1. Sr2Au2PSb (Amm2): DFT (r2SCAN) a-axis length 8.631 Å, lattice parameter b 4.557 Å, lattice parameter c 7.889 Å, D<sub>calc</sub> 7.727 g/cm^3, avg. NN distance r<sub>NN</sub> 2.855 Å, mean Au–neighbor distance (3 nearest neighbors) 2.630 Å